Simulation summary

formula & symmetry & theory & result \\
\hline
ScPt₆Cu & P4/mmm & r2SCAN meta-GGA & electrons per atom (filled shells, Sc 3d) 1.9; band centre from the Fermi level (filled shells, Sc 3d) -3.19 eV; electrons per atom (filled shells, Pt 5d) 9.0; band centre from the Fermi level (filled shells, Pt 5d) -3.42 eV; electrons per atom (filled shells, Cu 3d) 9.7; band centre from the Fermi level (filled shells, Cu 3d) -2.21 eV \\
Pd2CuGa6 & P-3m1 & r2SCAN meta-GGA & absorption of a small sphere in water (400 to 700 nm) 14 μm²/μm³; absorption of a small sphere in water (700 to 1350 nm) 2.4 μm²/μm³ \\
NaAgPuS3 & P21/m & r2SCAN meta-GGA & electron effective mass 6.30 electron masses \\
Sn₅Po₆ & C2/m & r²SCAN+rVV10 & states at the Fermi level 0.60 per eV per atom \\